LaZn3Si2 [P6/mmm], started as P63/mcm | rev-vdW-DF2 (remark: doubtful: it includes the strain energy of another functional's geometry) | ΔH_f -0.18 eV atom⁻¹
tetragonal ordered Zr0.75Ti0.25N [I4/mmm] | DFT-LDA (remark: doubtful: it includes the strain energy of another functional's geometry) | ΔH_f -2.12 eV atom⁻¹
monoclinic ordered Hf0.5Ti0.5Si0.5Ge0.5 [Pm] | DFT (PBE) (remark: doubtful: it includes the strain energy of another functional's geometry) | ΔH_f -0.66 eV atom⁻¹
tetragonal MnCoNi6 [P4/mmm] | DFT (PBE) | ΔH_f -0.05 eV atom⁻¹
trigonal ordered MoS1.5Se0.5 [P3m1] | PET-OMAD-S (machine-learned potential) (remark: doubtful: it includes the strain energy of another functional's geometry) | ΔH_f -0.91 eV atom⁻¹
monoclinic ordered Zr0.25Ti0.75Si0.75Ge0.25 [Pm] | PET-OMAD-S (machine-learned potential) | ΔH_f -0.84 eV atom⁻¹
rhombohedral yttrium orthoaluminate [R32] | r2SCAN meta-GGA | ΔH_f -3.38 eV atom⁻¹ [measured: YAlO3 (perovskite, Pnma): formation enthalpy = -1813.4 kJ/mol (298 K)]
orthorhombic TmNiGa [Pnma] | DFT (PBE) | ΔH_f -0.66 eV atom⁻¹
tetragonal NbCo2Ni [P4/mmm] | r2SCAN meta-GGA | ΔH_f -0.12 eV atom⁻¹
InGa3AlNAs4 [Cm] | DFT (PBEsol) | ΔH_f -0.27 eV atom⁻¹
orthorhombic ordered PbHf0.5Ti0.5O3 [Amm2] | SCAN (remark: doubtful: it includes the strain energy of another functional's geometry) | ΔH_f -2.72 eV atom⁻¹
rhombohedral In2Ga3NAs4 [R3m] | PET-MAD-S 1.6 (machine-learned potential) | ΔH_f -0.29 eV atom⁻¹
MgZrBi2 [R-3m] | DFT-LDA | ΔH_f -0.20 eV atom⁻¹
trigonal PtRu5 [P-3m1] | r2SCAN meta-GGA (remark: doubtful: it includes the strain energy of another functional's geometry) | ΔH_f 0.08 eV atom⁻¹
In3V3N8 [P-6] | PET-OMat-S+D3(BJ) (machine-learned potential) | ΔH_f -0.24 eV atom⁻¹
monoclinic ordered Sn0.25Ge0.75Se [Pm] | LAK (remark: doubtful: it includes the strain energy of another functional's geometry) | ΔH_f -0.16 eV atom⁻¹
A15 V3Pb | DFT (PBE) | ΔH_f 0.21 eV atom⁻¹
hexagonal PdFe5 [P-6m2] | DFT (PBE) (remark: doubtful) | ΔH_f 0.17 eV atom⁻¹
epsilon-NbN [P63/mmc], started as P63/mmc | MACE-MPA-0 (machine-learned potential) | ΔH_f -1.00 eV atom⁻¹ [measured: NbN (hexagonal): formation enthalpy = -55.9 kcal/mol (298 K)]
orthorhombic TiTaO4 [Cmmm] | DFT (PBE) | ΔH_f -2.85 eV atom⁻¹
orthorhombic Na2La2O3Se [Imm2] | PBE+D3(BJ) | ΔH_f -2.34 eV atom⁻¹
CaBaTi2O6 [P4/mmm] | DFT-LDA (remark: doubtful: it includes the strain energy of another functional's geometry) | ΔH_f -3.47 eV atom⁻¹
orthorhombic RbK2Mn2O4 [Cmcm] | PBE+U | ΔH_f -1.72 eV atom⁻¹
orthorhombic ordered PbS0.5Se0.5 [Amm2] | PET-OMAD-S (machine-learned potential) (remark: doubtful: it includes the strain energy of another functional's geometry) | ΔH_f -0.49 eV atom⁻¹